## triclinic ZrSn3SSe7 in P1, no. 1, neutral interstitial tin, supercell size: 24 atoms, reference: pure elements
r²SCAN+rVV10+SOC results
remark: doubtful: it includes the strain energy of another functional's geometry
formation energy E_f: 0.0 eV